First-principles data

Formula, Case, Functional, Remark, Result
"amorphous Si3N4, surface groups: 4.3 NH2/nm² + 4.3 NH/nm²", "reaction Mo(CO)6 → MoC6O6(NH2)* (in which the surface's Si-N bond parts, with what it took from the surface in brackets) at a full inhibitor layer of butyltrihydroxysilane (bound by Si(nBu)(OH)3 + NH2* → SiC4H11O3* + NH3; 3.4 per nm²), less one molecule per cell,, 1.16 nm² cell, gas at 10 Pa", transition-state theory on ωB97M-V//r2SCAN+rVV10, not checked against measurements; its edge-sharing tetrahedra may be unusually reactive; one patch of a glass that a learned potential made; the reference layer relaxed to a lower form; the slab has a lower form; with estimated vibrations, log10 of the rate constant from the adsorbed state in s⁻¹ at 250 °C -11.4
amorphous Al2O3 surface with an OH density of 7.2 nm⁻², "reaction [CHO2]* + MoCl5 → Cl* + [CHO2]MoCl4* at a full inhibitor layer of HCOOH (bound by HCOOH + OH* → CHO2* + H2O; 4.5 per nm²), less one molecule per cell,, 1.11 nm² cell, gas at 10 Pa", transition-state theory on HSE06-D3(BJ)//r2SCAN+rVV10, not checked against measurements; one patch of a glass that a learned potential made; the slab has a lower form; with estimated vibrations, log10 of the rate constant from the adsorbed state in s⁻¹ at 400 °C 1.1
bare ruthenium(0001), "reaction Ru(chd)(CO)3 → Ru(chd)(CO)2* + CO* (Ru(chd)(CO)3 = tricarbonyl(1,3-cyclohexadiene)ruthenium) at a full inhibitor layer of ethanol (bound by EtOH → C2H5O* + ½ H2; 5.7 per nm²), less one molecule per cell,, 1.57 nm² cell, gas at 10 Pa", transition-state theory on rev-vdW-DF2//r2SCAN+rVV10, "not checked against measurements; from a constrained structure, not a true saddle; the inhibitors move aside, over an unknown barrier; the rate leaves out the wait in a deeper state, so may be far too fast; the top may be a constrained point on the way into the layer; with estimated vibrations", log10 of the rate constant from the adsorbed state in s⁻¹ at 250 °C -0.6
"methylated amorphous SiO2 (a model of SiOCH), with 2.8 Si-CH3 and 1.4 OH per nm²", "reaction CoCp(CO)2 → Co(C5H5)(CO)* + CO (CoCp(CO)2 = dicarbonyl(cyclopentadienyl)cobalt) at a full inhibitor layer of bis(dimethylamino)dimethylsilane (bound by SiMe2(NMe2)2 + H* → SiC4H12N* + C2H7N; 0.7 per nm²), 1.45 nm² cell, gas at 10 Pa", transition-state theory on HSE06-D3(BJ)//r2SCAN+rVV10, not checked against measurements; its electronic state is in doubt; one patch of a glass that a learned potential made; the slab may have a lower form; with estimated vibrations, log10 of the rate constant from the adsorbed state in s⁻¹ at 250 °C -9.6